At the DFT (r2SCAN) level, PuMgSb2 (P4/nmm) shows a volume of 26.7 Å³ per atom.